Simulation summary

ZnN [F-43m]
functional: rVV10
calculated VBM–CBM gap: 0.00 eV